| Compound | Space group | Functional | Interband imaginary permittivity ε″ at 0.5 eV | Interband imaginary permittivity ε″ at 0.75 eV | Interband imaginary permittivity ε″ at 1 eV | Interband imaginary permittivity ε″ at 1.25 eV | Interband imaginary permittivity ε″ at 1.5 eV | Interband imaginary permittivity ε″ at 2 eV |
|---|---|---|---|---|---|---|---|---|
| ordered CoGa0.75Al0.25 | P4/mmm, No. 123 | r2SCAN | 21 | 22 | 22 | 22 | 19 | 16 |